First-principles data

orthorhombic Sr₂PdO₄ (space group Pbam) by DFT-PBEsol => volume 13.9 Å³/atom